First-principles data

α-quartz SiO2(0001) slab at a geminal hydroxyl coverage of 9.7 OH/nm², etch step (*O)2SiF2 + CH2F2(g) → (*O)SiF3 + *OCH2F (CH2F2 breaking the Si-O back bond), computational cell spanning 1.44 nm² in the surface plane | r²SCAN+rVV10 (remark: so low a frequency is only rough) | lower bound on the magnitude of the TS imaginary frequency: 149 cm-1
amorphous Al2O3 with 7.2 OH per nm², reaction O-H* + GaMe3 → O-GaMe2* + CH4 (GaMe3 = trimethylgallium) at a full inhibitor layer of (dimethylamino)trimethylsilane (bound by SiMe3(NMe2) + H* → SiC3H9* + C2H7N; 2.7 per nm²), 1.11 nm² cell, gas at 10 Pa | transition-state theory on HSE06-D3(BJ)//r²SCAN+rVV10 (remark: not checked against measurements; one patch of a glass that a learned potential made; the slab has a lower form; with estimated vibrations) | Arrhenius activation energy Ea with the adsorbed state as initial state, T = 250 °C: 0.96 eV | decadic logarithm of the rate coefficient in s⁻¹ for reaction out of the adsorbed state at 250 °C: 0.7 | log10 of the backward rate constant (s⁻¹) at 250 °C: -6.5 | Ea for desorption of the gaseous product (Arrhenius, 250 °C): 0.05 eV | lg(k_des/s⁻¹) for gaseous product desorption, T = 250 °C: 12.0 | log10 of the reactive uptake coefficient at 250 °C: -10.0